Computed values

## monoclinic Sn3S4Se2 (C2/m)
LDA results
remark: doubtful
orientationally averaged effective hole mass (harmonic average): 0.625 mₑ

## ScLiHfSe4 (Imma)
BLYP results
E_f: -1.7 eV atom⁻¹

## trigonal CaIr2O6(10-11) surface (P-31m), 6.6 Å film
PBEsol results
remark: doubtful
vacuum work function: 5.1 eV

## monoclinic Sc3IrGa3 (C2/m), mercury substitutional on gallium (Hg(Ga)) (next to 1 Ga and 3 Ir), 1 in 18
r2SCAN results
mean density of states in a window of roughly ±0.4 eV centred on EF: 0.615 states/eV per atom